DFT results

We ran PET-OMat-S (machine-learned potential) on a (100)-oriented surface of V₃C [Pmmn] (8.3 Å thick) and found that its surface energy per unit area is 2.45 J m⁻².

We ran HISS on V₅Pd [C2/m] and found that its density of electronic states g(E) within roughly 0.2 eV on either side of the Fermi level is 0.549 states/eV per atom.

When substitutional W on the Ti site (next to 8 Al and 4 Ti) in Ti₃AgAl₄ [P2/m] (8.33% W-doped) is calculated with PBEsol, the density of electronic states g(E) within roughly 0.4 eV on either side of the Fermi level is 0.684 states/eV per atom.

When a (110) film of Hf₂RhZn (~9 Å thick, outermost Rh replaced by Cu) is calculated with PBEsol, the density of electronic states g(E) within roughly 0.2 eV on either side of the Fermi level is 1.070 states/eV per atom.

When a sheet of ZrPt₂Se₄Te₂ [Cm] (1L) is calculated with LDA (remark: doubtful: it includes the strain energy of another functional's geometry), the formation energy from the elements is -0.55 eV atom⁻¹.

When a (100)-oriented surface of CrAs₂ [C2/m] (7.6 Å thick) is calculated with r2SCAN, the calculated E_gap is 0.00 eV.

When a (010)-oriented surface of Ba₅Ca [Amm2] (4.3 Å thick) is calculated with r2SCAN+SOC, the calculated E_gap is 0.00 eV.

When substitutional Ta on the Al site (6-fold site) in Cu₂Al₃ [P3̄m1] (site fraction 1/27) is calculated with PBEsol, the density of electronic states g(E) within roughly 0.4 eV on either side of the Fermi level is 0.341 states/eV per atom.

When W₂MoSi₅C₈ [R3m] is calculated with r2SCAN, the lattice parameter a is 3.098 Å and the c-axis length is 65.27 Å.

We ran LDA on a neutral Bi vacancy in Cs4Ag2PBi [Amm2] (32-atom cell, from the pure elements) (remark: doubtful: it includes the strain energy of another functional's geometry) and found that its defect formation enthalpy ΔHf is 3.04 eV.

When a sheet of Sn₃ZnO₄ [Amm2] (1L) is calculated with r2SCAN+D3(BJ) (remark: doubtful), the EA is 2.19 eV.

We ran rev-vdW-DF2 on neutral C at an interstitial site in BaPt₂InSn [P1̄] (30-atom simulation cell) and found that its density of electronic states g(E) within roughly 0.4 eV on either side of the Fermi level is 0.535 states/eV per atom.

We ran HSE12s on a (001)-oriented surface of Sc₅S₂ [C2/c] (12.4 Å thick) (remark: doubtful: it includes the strain energy of another functional's geometry) and found that its surface energy per unit area is 1.30 J m⁻².

We ran PBEsol on a (100)-oriented surface of Fe₇Co [I4/mmm] (5.9 Å thick) and found that its density of electronic states g(E) within roughly 0.2 eV on either side of the Fermi level is 0.934 states/eV per atom, its spin polarisation of the electronic states near the Fermi level is -39.98 % and its maximum local spin moment is 2.689 μ_B.

When the (101) surface of Sc3NiZn2 [P4/mmm] (12.3 Å film) is calculated with r2SCAN, the density of electronic states g(E) within roughly 0.2 eV on either side of the Fermi level is 0.711 states/eV per atom.

When substitutional Sb on the Bi site in Cs₃Bi₂Cl₉ [P321] (site fraction 1/4) is calculated with PBEsol, the substitutional energy is 0.38 eV.

When a sheet of WSnS₄ [Cm] (3-layer) is calculated with rVV10, the electron work function is 6.01 eV.

When VMoF₆ [R3̄] is calculated with LDA+U (remark: doubtful), the hole effective mass mh* harmonically averaged over directions is 7.045 mₑ.

When Ru₅PdGa₅Pb [C2] (close dopant pair) is calculated with PET-MAD-S 1.6 (machine-learned potential), the pair interaction energy (negative = attractive) is -0.060 eV.

When InGaSTe [R3m] is calculated with r2SCAN+D3(BJ)-ATM+SOC, the volume per atom is 28.7 Å^3/atom.

We ran PET-OMAD-S (machine-learned potential) on MgLa₃Pt₂AuIn₂ [Amm2] and found that its G_VRH is 21.35 GPa, its VRH Young's modulus is 58.72 GPa, its Voigt-Reuss-Hill Poisson ratio ν_VRH is 0.375, its longitudinal sound speed in the polycrystalline material is 3.295 km/s, its polycrystalline transverse sound velocity is 1.473 km/s and its Debye temperature from elastic wave velocities is 172.5 K.

When the neutral Zr vacancy (site 2 of 3) in Zr₆CrN₇ [R3̄m] (42-atom supercell, elemental reference states) is calculated with MACE-MPA-0 (machine-learned potential), the defect formation enthalpy ΔHf is 2.98 eV.

When the (0001) surface of TaRu3 [P63/mmc] (8.7 Å film) is calculated with v2-sregTM, the electron work function is 4.65 eV.

We ran MS1 on hexagonal BaBr₂ [P6̄2m] and found that its calculated E_gap is 4.54 eV.